Computed values

We ran r2SCAN+rVV10 on LaHfSbO6 in C2/c and found that its formation energy per atom is -2.97 eV/atom. We ran r2SCAN meta-GGA on BaZnSbTe$_4$ in P2$_1$/c and found that its formation energy per atom is -0.77 eV/atom. When Cu2AgP2 in P1 is calculated with r2SCAN+rVV10, the formation energy per atom is -0.03 eV/atom. When K$_3$Ni$_3$GeTa$_3$O$_{17}$ in P3m1 is calculated with r2SCAN meta-GGA, the formation energy per atom is -2.07 eV/atom. When KTl$_3$Co$_8$S$_8$ in P4/mmm is calculated with r2SCAN meta-GGA, the formation energy per atom is -0.47 eV/atom. When PtRh$_3$Te$_8$ in P$\bar{3}$m1 is calculated with r2SCAN meta-GGA, the formation energy per atom is -0.45 eV/atom. We ran r2SCAN+rVV10 on Mn$_2$Rh$_2$S$_5$ in R3m and found that its formation energy per atom is -0.80 eV/atom. We ran r2SCAN meta-GGA on MnCo$_3$ in Fm$\bar{3}$m and found that its formation energy per atom is -0.10 eV/atom.